1. ZrZnSi (P-6m2): DFT (r2SCAN) real permittivity ε′ at 633 nm 6.1, imaginary part of the dielectric function at 633 nm 20
2. PaCrBa2S6 (P21/c): DFT (r2SCAN) number of electrons in occupied 5p states per Ba atom 6.0, DOS-weighted average of E − E_VBM over occupied Ba 5p states -12.16 eV, number of electrons in occupied 3d states per Cr atom 4.7, DOS-weighted average of E − E_VBM over occupied Cr 3d states -2.11 eV, number of electrons in occupied 6d states per Pa atom 3.0, number of electrons in occupied 5f states per Pa atom 1.8
3. WNa2F7 (C2/c): hybrid DFT (HSE06) max. abs. magnetic moment per W atom (within atomic spheres) 0.47 μB
4. Au3Cs8Cl4 (C2/m): r²SCAN+rVV10 electron count per formula unit in the interstitial region 0.31
5. GaZn6Au5 (Cmmm): DFT (r2SCAN) interband imaginary permittivity ε″ at 0.5 eV 143, interband imaginary permittivity ε″ at 0.75 eV 74, interband imaginary permittivity ε″ at 1 eV 41, interband imaginary permittivity ε″ at 1.25 eV 25, interband imaginary permittivity ε″ at 1.5 eV 20, interband imaginary permittivity ε″ at 2 eV 19
6. ZnNa2Cs2As2 (R-3m): r²SCAN+rVV10 number of electrons in occupied 5p states per Cs atom 5.9, DOS-weighted average of E − E_VBM over occupied Cs 5p states -9.32 eV, number of electrons in occupied 3d states per Zn atom 9.9, DOS-weighted average of E − E_VBM over occupied Zn 3d states -6.67 eV, number of electrons in occupied 4s states per As atom 1.8, DOS-weighted average of E − E_VBM over occupied As 4s states -9.43 eV
7. OsAg3Br9 (Cc): r²SCAN+rVV10 computed band gap 0.00 eV
8. SrBa2Li4As4 (Immm): DFT (r2SCAN) enthalpy of formation -1.12 eV atom⁻¹